Calculated properties

- gas-phase reaction ReBr3 → ReBr2 + Br: PBE0-D3(BJ) reactant Re-Br distance to the leaving group 2.383 angstrom, total Wiberg-Mayer bond index to the leaving ligand 0.97, relaxed force constant (1/compliance constant) of the scissile bond 208 N/m, Σq_Bader over the atoms of the leaving ligand, reactant state -0.40 e, electronic dissociation energy to unrelaxed fragments 308 kJ/mol